First-principles data

At the HSE06 hybrid DFT level, wurtzite-type Al0.83Sc0.17N with gallium substituted on 50% of the cation sites (fully relaxed Ga24Al16Sc8N48 supercell, one special quasi-random structure) shows a low-frequency dielectric constant for E ⊥ c, clamped cell of 9.29 and an εzz (static, z ∥ c) at constant strain of 11.02.
According to rev-vdW-DF2, CCHCH(O)CHCC(ads) → CCHCH(O)CCC(ads) + H(ads) on the Ru(10-11) surface (remark: not checked against measurements) has a reaction energy with each species adsorbed separately of 0.34 eV.
At the transition-state theory on ωB97M-V//r2SCAN+rVV10 level, the reaction N-Hf(NEtMe)3* + N2H4 → N-Hf(NEtMe)2(NHNH2)* + HNEtMe (co-reactant's ligand exchange; following N-H* + Hf(NEtMe)4 → N-Hf(NEtMe)3* + HNEtMe; the grafted Hf is bonded to one NH and one NH2 of the surface) on β-Si3N4(0001) with 6.0 NH2 and 6.0 NH per nm² (1.50 nm² cell) (remark: r2SCAN+rVV10 missed its lab check on barriers; a higher saddle may lie on the way) shows a log10 of the rate coefficient in s⁻¹ for crossing the barrier out of the adsorbed state at 100 °C of -0.9, a log10 of the rate coefficient in s⁻¹ for crossing the barrier out of the adsorbed state at 200 °C of 2.1, a log10 of the rate coefficient in s⁻¹ for crossing the barrier out of the adsorbed state at 300 °C of 4.1 and a log10 of the rate coefficient in s⁻¹ for crossing the barrier out of the adsorbed state at 400 °C of 5.4.
At the r2SCAN + T-matrix and Boltzmann transport level, a Nb-for-Ga substitution (NbGa) in wurtzite GaN (P63mc) (charge state +2, free-carrier scattering neglected, defect concentration 1 × 10²⁰ cm⁻³, directionally averaged) (remark: this method missed its lab check on dopants that give free carriers) shows a lattice thermal conductivity κL at 300 K in the mass-only approximation for defect scattering of 208 W/m·K.
At the r2SCAN meta-GGA level, an In atom (bonded to 5 O; 3.89 Å from the defect) at an O vacancy (charge +2; the missing O was bonded to 4 In; nearest metals In at 2.2 Å, In at 2.4 Å, In at 2.4 Å, In at 2.4 Å and Zn at 3.6 Å) in amorphous indium gallium zinc oxide with an atomic ratio of In:Ga:Zn = 5:1:3 (remark: not checked against measurements; a learned potential made the glass; without the cell's charged background, about 0.2 eV higher per unit of positive charge; with the core hole its sign may differ) shows an initial-state In 1s core-level binding energy shift relative to the In average in the defect-free film of 0.25 eV and an initial-state chemical shift of the In 1s XPS binding energy from the same atom's defect-free value of 0.20 eV.
At the HSE06 hybrid DFT level, an As-for-B substitution (AsB) in c-BP shows a (1+/2+) thermodynamic transition level above the valence band edge of 1.00 eV, a (1+/2+) thermodynamic transition level below the conduction band edge of 0.96 eV, a (0/1+) thermodynamic transition level above the valence band edge of 1.47 eV and a (0/1+) thermodynamic transition level below the conduction band edge of 0.49 eV.
At the r2SCAN+rVV10 level, the reaction [C6H17N2Si]* + Mo(PhEt)2 → [C6H17N2Si]Mo(PhEt)* + PhEt (Mo(PhEt)2 = bis(ethylbenzene)molybdenum) at a full inhibitor layer of bis(dimethylamino)dimethylsilane (bound by SiMe2(NMe2)2 → SiC6H17N2* + ½ H2; 2.0 per nm²) on clean Mo(110) surface (surface cell area 1.54 nm²) (remark: not checked against measurements; a structure isn't fully relaxed; an unconfirmed saddle) shows an apparent activation energy relative to the separated reactants of 1.66 eV.
At the r2SCAN meta-GGA level, a Ga atom (bonded to 5 O; to 4 O without the defect; 3.61 Å from the defect) at interstitial H (charge -1; as H on metal; nearest metals In at 1.9 Å, In at 2.3 Å, In at 2.7 Å, In at 3.2 Å and Ga at 3.4 Å) in a-InGaO (In:Ga = 1:1) (remark: such values missed their lab check; a learned potential made the glass; usually not the lowest form at this charge) shows a ⁷¹Ga quadrupole coupling C_Q (eQV_zz/h) of 22.9 MHz and an asymmetry parameter η of the electric field gradient tensor of 0.72.